wurtzite beryllium oxide, Au replacing Be; HSE06 hybrid DFT; minimum Au–O interatomic distance in charge state -1: 2.06 Å; Δr(Au) from the lattice site, q = -1: 0.10 Å; minimum Au–Be interatomic distance in charge state -3: 2.19 Å; Δr(Au) from the lattice site, q = -3: 0.14 Å